szomolnokite (FeSO4·H2O) in C2/c by r2SCAN+U -> conduction-band effective mass along b 31 m0, m_e* (17° from [001]) 36 m0
ThAu2 in P6/mmm by r2SCAN meta-GGA -> mean Bader effective charge Q_B of Th 1.84 e, mean Bader effective charge Q_B of Au -0.92 e
CuNi2Se4 in Fd-3m by r2SCAN meta-GGA -> average Bader volume of Cu 14.8 Å³, average Bader volume of Ni 10.5 Å³, average Bader volume of Se 23.0 Å³
CaAlSn in P63/mmc by r2SCAN meta-GGA -> aluminum 3p occupation number per atom 2.4, E_F-referenced center of mass of the occupied Al 3p partial DOS -3.57 eV, tin 5s occupation number per atom 1.4, E_F-referenced center of mass of the occupied Sn 5s partial DOS -8.08 eV, tin 5p occupation number per atom 3.5, E_F-referenced center of mass of the occupied Sn 5p partial DOS -2.80 eV
EuTiN2 in Pmmn by r2SCAN meta-GGA -> magnitude of e²qQ/h at the Ti site 11.8 MHz, highest Ti NQR frequency 2.43 MHz
TlUOBr4 in C2/m by r2SCAN+rVV10 -> V_zz(Tl) -1.22 ×10²¹ V/m², thallium electric field gradient (EFG) asymmetry parameter 0.41, V_zz(O) 2.36 ×10²¹ V/m², oxygen electric field gradient (EFG) asymmetry parameter 0.12, magnitude of e²qQ/h at the O site 1.46 MHz, highest O NQR frequency 0.437 MHz
IrNb3S6 in P6322 by r2SCAN meta-GGA -> single-crystal elastic constant C11 226 GPa, single-crystal elastic constant C12 70.6 GPa, single-crystal elastic constant C13 62.1 GPa, single-crystal elastic constant C33 200 GPa, single-crystal elastic constant C44 87.3 GPa
Ca2FeNi3P4 in P-4m2 by r2SCAN meta-GGA -> iron 3d occupation number per atom 6.8, E_F-referenced center of mass of the occupied Fe 3d partial DOS -2.81 eV, nickel 3d occupation number per atom 8.9, E_F-referenced center of mass of the occupied Ni 3d partial DOS -2.42 eV, phosphorus 3p occupation number per atom 4.0, E_F-referenced center of mass of the occupied P 3p partial DOS -4.31 eV